Compound	Space group	Functional	Density of states within about 0.4 eV of the Fermi level [states/eV per atom]
Sb5Se8	F-43m	r2SCAN+D4+SOC	0.211